Computed values

ZnCoGeO4 [No. 91] by r2SCAN+U => number of 4p electrons per germanium atom in filled states 0.9, occupied Ge 4p band centre relative to the VBM -5.42 eV, number of 2p electrons per oxygen atom in filled states 5.2, occupied O 2p band centre relative to the VBM -3.53 eV
Rb2Au2SnS4 [No. 2] by r2SCAN+rVV10 => number of 5p electrons per tin atom in filled states 2.0, number of 3p electrons per sulfur atom in filled states 4.8, occupied S 3p band centre relative to the VBM -2.31 eV
C14H10N4O6Zn [No. 2] by r2SCAN+rVV10 => number of 3d electrons per zinc atom in filled states 10, occupied Zn 3d band centre relative to the VBM -3.68 eV, number of 2p electrons per carbon atom in filled states 2.5, occupied C 2p band centre relative to the VBM -4.98 eV, number of 2p electrons per oxygen atom in filled states 4.8, occupied O 2p band centre relative to the VBM -3.10 eV
DyNi(SO4)(OH)3 [No. 62] by r2SCAN+U => number of 3p electrons per sulfur atom in filled states 1.2, occupied S 3p band centre relative to the VBM -7.22 eV, number of 2p electrons per oxygen atom in filled states 5.0, occupied O 2p band centre relative to the VBM -3.65 eV